First-principles data

Ce2TcNi3Si4 (space group P-4m2, No. 115) was studied in r2SCAN, where its μ_0M_s equals 0.12 T and its spin polarization at the Fermi level equals 33 %.
NiNbO4 (space group P2/c, No. 13) was studied in r2SCAN+U, where its μ_0M_s equals 0.19 T.
Within r2SCAN, NiIr4CuGa2 (space group P4/mmm, No. 123) is found to have a μ_0M_s of 0.24 T and a spin polarization at the Fermi level of -16 %.
Fr3NpCl6 (space group C2/m, No. 12) was studied in r2SCAN+rVV10, where its μ_0M_s equals 0.12 T.